DFT results

single Zn atom adsorbed on Cu(111) by GGA-PBEsol (remark: the same calculation in r2SCAN+rVV10 missed its lab check on metal adatoms) => adatom adsorption energy E_ads (gas-phase atom as zero, negative if bound) -1.413 eV